triclinic GaGeNaS₃Se in P1
functional: PET-OMat-S+D3(BJ) (machine-learned potential)
enthalpy of formation: -0.74 eV atom⁻¹

tetragonal BNiRh₂Y in P4/mmm
functional: optB88-vdW
density of states N(E) averaged over approximately E_F ± 0.2 eV: 0.073 states/eV per atom

cubic CoNi₃Si₈ in Pm3̄m
functional: GGA-PBEsol
density of states N(E) averaged over approximately E_F ± 0.4 eV: 0.171 states/eV per atom

tetragonal stannic selenide (SnSe₂) in I4/mmm
functional: optB88-vdW
remark: doubtful
density of states N(E) averaged over approximately E_F ± 0.2 eV: 0.664 states/eV per atom